compound; symmetry; system; functional; remark; equilibrium activation energy of diffusion by Rh vacancies, from its most stable site (Rh-rich) [eV]; equilibrium activation energy of diffusion by Rh vacancies, from its most stable site (Si-rich) [eV]
orthorhombic RhSi; Pnma; Pd impurity, rich limits set by the pure elements or spontaneous vacancies, ignoring other compounds; RPBE on r²SCAN geometries; "the same calculation in r2SCAN missed its lab check; this route is in doubt"; 5.29; 3.71